Q: What does PBEsol give for Co4Pd3Ni (Amm2) (-3% biaxial strain in the (001) plane, other dimensions held) (remark: doubtful)?
A: The elastic strain energy is 38.18 meV/atom.

Q: What does r2SCAN give for β-SiC (+1.5% [110] uniaxial strain)?
A: The elastic strain energy is 3.020 meV/atom and the axial stress under uniaxial loading (tensile positive) is 7.012 GPa.

Q: What does LDA give for hcp Cu (+2% (0001) biaxial strain, out-of-plane dimension fixed) (remark: doubtful)?
A: The elastic strain energy is 10.82 meV/atom.

Task: estimate the PBE result for CdHgTe2 (No. 156) (uniaxial ε_[11-20] = +1%, ε⊥ = 0).
Answer: elastic strain energy 0.567 meV/atom and axial stress under uniaxial loading (tensile positive) 0.492 GPa

Task: estimate the GFN1-xTB (tight binding) result for Al4As3Sb (No. 25) (ε_biax = -1.6% in the (100) plane).
Answer: elastic strain energy 4.140 meV/atom and mean in-plane stress σ∥ (positive = tensile) -1.829 GPa

Q: What does PBE give for Mg2Hg3Zn3S8 (No. 156) (ε_biax = +2% in the (0001) plane)?
A: The elastic strain energy is 5.153 meV/atom and the mean in-plane stress σ∥ (positive = tensile) is 1.818 GPa.

Task: estimate the PET-MAD-S 1.6 (machine-learned potential) result for Hf3NbC2N2 (No. 8) (uniaxial ε_[001] = -4.5%, ε⊥ = 0).
Answer: elastic strain energy 33.34 meV/atom and axial stress under uniaxial loading (tensile positive) -21.00 GPa

Q: What does SevenNet-l3i5 (machine-learned potential) give for SnS (No. 62) (-2% [001] uniaxial strain)?
A: The elastic strain energy is 0.495 meV/atom and the axial stress under uniaxial loading (tensile positive) is -0.318 GPa.